Within HSE12, phosphorus on the sulfur site (PS) (site 2 of 2) in a sheet of nickel copper sulfide NiCuS4 (on 1 of 24 sublattice sites) is found to have a density of states within about 0.4 eV of the Fermi energy of 0.225 states/eV per atom.